DFT results

Nb2PtAl3 (space group No. 194), (10-10)-oriented surface, d_slab = 13.5 Å | BEEF-vdW | work function Φ 4.2 eV
VO2(R), (110)-oriented surface, d_slab = 6.4 Å | GGA-PBEsol | work function Φ 5.3 eV; vs experiment: VO2 (P21/c): work function 4.81 eV